Calculated properties

- AgZnGaSe3 in Cm, (010) surface, 8.0 Å film: HSE06 hybrid DFT ionisation energy 6.2 eV